Calculated properties

| formula | case | functional | remark | result |
|---|---|---|---|---|
| cassiterite (SnO₂) | H interstitial (Hᵢ), charge +1, Cs symmetry, local vibrational mode: the highest of 3, mainly a stretch of O-H | HSE06 at r²SCAN's lattice | rough, as the stretch pulls hard on its neighbours | harmonic vibrational wavenumber 3463 cm⁻¹ |
| a-InGaZnO₄ | O atom (of a hydroxyl; neighbours Ga at 2.02 Å (which has 5 O), Ga at 2.08 Å (4 O), Zn at 2.10 Å (5 O); H at 0.971 Å; 0.97 Å from the defect) at an O vacancy holding two H (charge +2; as one H on metal and a hydroxyl; the missing O was bonded to 1 In and 2 Ga; nearest metals Ga at 1.9 Å, Ga at 2.1 Å, In at 2.3 Å, Zn at 2.9 Å and Zn at 3.1 Å) | HSE06 on r²SCAN geometries | such values missed their lab check; a learned potential made the glass; includes a lasting rearrangement of the glass | ¹⁷O NMR quadrupolar coupling parameter C_Q -6.03 MHz; quadrupole asymmetry parameter η 0.28 |